Calculated properties

hexagonal tungsten carbide (No. 187), In$_\text{W}$, 1 in 18 by DFT-PBEsol → substitution energy 5.81 eV
triclinic In$_{7}$P$_{2}$Sb$_{5}$ (No. 1), S$_\text{Sb}$ (site 5 of 5), 1 in 10 by DFT-PBEsol (remark: doubtful) → substitution energy -0.36 eV
trigonal Ga$_{7}$AlN$_{5}$As$_{3}$ (No. 156), Pb$_\text{Ga}$ (next to 1 N), 1 in 14 by SOGGA (remark: doubtful: it includes the strain energy of another functional's geometry) → substitution energy 3.36 eV
orthorhombic SrCa$_{2}$ZnN (No. 47), Na$_\text{Sr}$, 1 in 6 by r2SCAN+D3(BJ) → substitution energy 1.04 eV
orthorhombic copper germanium sulfide (No. 44), In$_\text{Ge}$, 1 in 5 by DFT-PBEsol → substitution energy -0.50 eV
chalcopyrite silver aluminum ditelluride, Be atom occupying an Ag lattice site, 1-in-10 replacement by SevenNet-l3i5 (machine-learned potential) → substitution energy 0.02 eV
HfTi5C3 (C2/m), Mo substituting for Hf, 1 in 4 by DFT-HSE06 (remark: doubtful: it includes the strain energy of another functional's geometry) → substitution energy 0.04 eV
W2O3I4 (P-1), Te substituting for I (site 3 of 3), 1 in 16 by optPBE-vdW (remark: doubtful: it includes the strain energy of another functional's geometry) → substitution energy 1.12 eV
monoclinic Ba$_{2}$Sc$_{2}$O$_{5}$ (No. 8), F$_\text{O}$ (4-fold site), 1 in 20 by MS0 (remark: doubtful: it includes the strain energy of another functional's geometry) → substitution energy 0.70 eV
trigonal Hf$_{2}$TaNb$_{3}$N$_{6}$ (No. 156), Ti$_\text{Hf}$ (site 1 of 2), 1 in 8 by BEEF-vdW (remark: doubtful: it includes the strain energy of another functional's geometry) → substitution energy -0.06 eV
monoclinic Ba$_{4}$Se$_{2}$IBr (No. 10), S$_\text{Se}$ (site 2 of 2), 1 in 8 by DFT-PBEsol → substitution energy -0.22 eV
trigonal Mo$_{2}$PtC (No. 164), N$_\text{C}$, 1 in 9 by DFT-r2SCAN → substitution energy -0.39 eV